Calculated properties

- Ac2O3 (C2/m), (20-1) slab: r2SCAN surface formation energy 0.88 J m-2
- Fe3GeMg2N8Si2 (P1): r2SCAN energetic preference for ferromagnetism over the lowest-lying alternative ordering -246 meV per magnetic atom